Calculated properties

Within r2SCAN, Y2Sn5 (Pmmn, #59) is found to have a vibrational Helmholtz free energy at 50 K of 20 meV atom⁻¹, a vibrational Helmholtz free energy at 100 K of 13 meV atom⁻¹, a vibrational Helmholtz free energy at 200 K of -14 meV atom⁻¹, a vibrational Helmholtz free energy at 298 K of -53 meV atom⁻¹, a vibrational Helmholtz free energy at 600 K of -216 meV atom⁻¹ and a vibrational Helmholtz free energy at 1000 K of -493 meV atom⁻¹. Within r2SCAN, BaGa2O4 (P6_3, #173) is found to have a vibrational Helmholtz free energy at 50 K of 61 meV atom⁻¹, a vibrational Helmholtz free energy at 100 K of 59 meV atom⁻¹, a vibrational Helmholtz free energy at 200 K of 46 meV atom⁻¹, a vibrational Helmholtz free energy at 298 K of 25 meV atom⁻¹, a vibrational Helmholtz free energy at 600 K of -75 meV atom⁻¹ and a vibrational Helmholtz free energy at 1000 K of -263 meV atom⁻¹. monoclinic Dy2O3 was studied in r2SCAN, where its vibrational Helmholtz free energy at 50 K equals 56 meV atom⁻¹, its vibrational Helmholtz free energy at 100 K equals 53 meV atom⁻¹, its vibrational Helmholtz free energy at 200 K equals 41 meV atom⁻¹, its vibrational Helmholtz free energy at 298 K equals 21 meV atom⁻¹, its vibrational Helmholtz free energy at 600 K equals -78 meV atom⁻¹ and its vibrational Helmholtz free energy at 1000 K equals -267 meV atom⁻¹. SnRuSbO6 (P42nm) was studied in r2SCAN, where its vibrational Helmholtz free energy at 50 K equals 73 meV atom⁻¹, its vibrational Helmholtz free energy at 100 K equals 72 meV atom⁻¹, its vibrational Helmholtz free energy at 200 K equals 65 meV atom⁻¹, its vibrational Helmholtz free energy at 298 K equals 51 meV atom⁻¹, its vibrational Helmholtz free energy at 600 K equals -26 meV atom⁻¹ and its vibrational Helmholtz free energy at 1000 K equals -184 meV atom⁻¹. Within r2SCAN+U, Na3Ni(CO3)(PO4) (P2_1/m, #11) is found to have a vibrational Helmholtz free energy at 50 K of 85 meV atom⁻¹, a vibrational Helmholtz free energy at 100 K of 83 meV atom⁻¹, a vibrational Helmholtz free energy at 200 K of 74 meV atom⁻¹, a vibrational Helmholtz free energy at 298 K of 58 meV atom⁻¹, a vibrational Helmholtz free energy at 600 K of -25 meV atom⁻¹ and a vibrational Helmholtz free energy at 1000 K of -188 meV atom⁻¹. Within r2SCAN, hexagonal TbInO3 (P6_3cm, #185) is found to have a vibrational Helmholtz free energy at 50 K of 58 meV atom⁻¹, a vibrational Helmholtz free energy at 100 K of 56 meV atom⁻¹, a vibrational Helmholtz free energy at 200 K of 46 meV atom⁻¹, a vibrational Helmholtz free energy at 298 K of 27 meV atom⁻¹, a vibrational Helmholtz free energy at 600 K of -68 meV atom⁻¹ and a vibrational Helmholtz free energy at 1000 K of -250 meV atom⁻¹. Within r2SCAN+U, InGa2MoO6 (C2/c, #15) is found to have a vibrational Helmholtz free energy at 50 K of 69 meV atom⁻¹, a vibrational Helmholtz free energy at 100 K of 67 meV atom⁻¹, a vibrational Helmholtz free energy at 200 K of 59 meV atom⁻¹, a vibrational Helmholtz free energy at 298 K of 44 meV atom⁻¹, a vibrational Helmholtz free energy at 600 K of -39 meV atom⁻¹ and a vibrational Helmholtz free energy at 1000 K of -205 meV atom⁻¹. Within r2SCAN+rVV10, CsDyZnTe3 (Cmcm) is found to have a vibrational Helmholtz free energy at 50 K of 16 meV atom⁻¹, a vibrational Helmholtz free energy at 100 K of 7 meV atom⁻¹, a vibrational Helmholtz free energy at 200 K of -24 meV atom⁻¹, a vibrational Helmholtz free energy at 298 K of -68 meV atom⁻¹, a vibrational Helmholtz free energy at 600 K of -247 meV atom⁻¹ and a vibrational Helmholtz free energy at 1000 K of -544 meV atom⁻¹. Within r2SCAN, Ca2GeO4 (P21/c) is found to have a vibrational Helmholtz free energy at 50 K of 64 meV atom⁻¹, a vibrational Helmholtz free energy at 100 K of 62 meV atom⁻¹, a vibrational Helmholtz free energy at 200 K of 53 meV atom⁻¹, a vibrational Helmholtz free energy at 298 K of 35 meV atom⁻¹, a vibrational Helmholtz free energy at 600 K of -55 meV atom⁻¹ and a vibrational Helmholtz free energy at 1000 K of -230 meV atom⁻¹. La5Mo4O16 (P1) was studied in r2SCAN+U, where its vibrational Helmholtz free energy at 50 K equals 60 meV atom⁻¹, its vibrational Helmholtz free energy at 100 K equals 58 meV atom⁻¹, its vibrational Helmholtz free energy at 200 K equals 47 meV atom⁻¹, its vibrational Helmholtz free energy at 298 K equals 28 meV atom⁻¹, its vibrational Helmholtz free energy at 600 K equals -67 meV atom⁻¹ and its vibrational Helmholtz free energy at 1000 K equals -249 meV atom⁻¹. Within r2SCAN, M′-type SmTaO4 is found to have a vibrational Helmholtz free energy at 50 K of 66 meV atom⁻¹, a vibrational Helmholtz free energy at 100 K of 65 meV atom⁻¹, a vibrational Helmholtz free energy at 200 K of 55 meV atom⁻¹, a vibrational Helmholtz free energy at 298 K of 38 meV atom⁻¹, a vibrational Helmholtz free energy at 600 K of -50 meV atom⁻¹ and a vibrational Helmholtz free energy at 1000 K of -223 meV atom⁻¹. zeta-Mn2N (Pbcn, #60) was studied in r2SCAN, where its vibrational Helmholtz free energy at 50 K equals 52 meV atom⁻¹, its vibrational Helmholtz free energy at 100 K equals 50 meV atom⁻¹, its vibrational Helmholtz free energy at 200 K equals 39 meV atom⁻¹, its vibrational Helmholtz free energy at 298 K equals 19 meV atom⁻¹, its vibrational Helmholtz free energy at 600 K equals -80 meV atom⁻¹ and its vibrational Helmholtz free energy at 1000 K equals -270 meV atom⁻¹. Within r2SCAN+U+rVV10, TiOBr (Pmmn, #59) is found to have a vibrational Helmholtz free energy at 50 K of 49 meV atom⁻¹, a vibrational Helmholtz free energy at 100 K of 46 meV atom⁻¹, a vibrational Helmholtz free energy at 200 K of 32 meV atom⁻¹, a vibrational Helmholtz free energy at 298 K of 9 meV atom⁻¹, a vibrational Helmholtz free energy at 600 K of -102 meV atom⁻¹ and a vibrational Helmholtz free energy at 1000 K of -306 meV atom⁻¹. TmZn2 (Imma) was studied in r2SCAN, where its vibrational Helmholtz free energy at 50 K equals 22 meV atom⁻¹, its vibrational Helmholtz free energy at 100 K equals 17 meV atom⁻¹, its vibrational Helmholtz free energy at 200 K equals -8 meV atom⁻¹, its vibrational Helmholtz free energy at 298 K equals -44 meV atom⁻¹, its vibrational Helmholtz free energy at 600 K equals -199 meV atom⁻¹ and its vibrational Helmholtz free energy at 1000 K equals -464 meV atom⁻¹. Within r2SCAN, stannite-type Cu2FeSnSe4 is found to have a vibrational Helmholtz free energy at 50 K of 26 meV atom⁻¹, a vibrational Helmholtz free energy at 100 K of 21 meV atom⁻¹, a vibrational Helmholtz free energy at 200 K of -3 meV atom⁻¹, a vibrational Helmholtz free energy at 298 K of -37 meV atom⁻¹, a vibrational Helmholtz free energy at 600 K of -185 meV atom⁻¹ and a vibrational Helmholtz free energy at 1000 K of -442 meV atom⁻¹. Within r2SCAN, Ti2Pd2InSb (I-42d, #122) is found to have a vibrational Helmholtz free energy at 50 K of 31 meV atom⁻¹, a vibrational Helmholtz free energy at 100 K of 27 meV atom⁻¹, a vibrational Helmholtz free energy at 200 K of 9 meV atom⁻¹, a vibrational Helmholtz free energy at 298 K of -21 meV atom⁻¹, a vibrational Helmholtz free energy at 600 K of -153 meV atom⁻¹ and a vibrational Helmholtz free energy at 1000 K of -389 meV atom⁻¹.